Simulation summary

When the band of the O-H stretch of hydrogen-bonded OH bonded to Si (one mode per cell) at the reacting site after the step O-SiMe3* + AlCl3 → O-AlCl2* + SiMe3Cl (earlier: SiMe3(NMe2) binds at O-H and loses NMe2 as HNMe2) on α-cristobalite SiO<sub>2</sub>(101) slab bearing 4.9 single silanols (≡Si-OH) per square nanometer of surface (1.6 nm² supercell) is calculated with r2SCAN+rVV10 (remark: such values missed their lab check in r2SCAN+rVV10; the product may have lower forms), the harmonic frequency is 3609 cm^-1 and the harmonic vibrational frequency upon H-to-D isotopic substitution is 2628 cm^-1.